Calculated properties

Crystal & Case & Functional & Remark & Local s spin magnetization inside the PAW sphere [electrons] \\
\hline
reduced-density amorphous InGaZnO$_{4}$ (ρ = 4.75 g cm⁻³) & H atom (neighbours Zn at 1.80 Å (which has 3 O), In at 1.95 Å (5 O), Zn at 2.07 Å (3 O); nearest O at 2.66 and 2.77 Å; H at 2.17 Å) at an O vacancy holding two H (charge +1; as two H on metals; the missing O was bonded to 1 In and 3 Zn; nearest metals Zn at 1.8 Å, In at 2.0 Å, Zn at 2.1 Å, Zn at 3.0 Å and Zn at 3.1 Å) & HSE06 on r2SCAN geometries & a learned potential made the glass; the structure isn't a minimum in HSE06; this form is never the stable one in HSE06 & 0.040 \\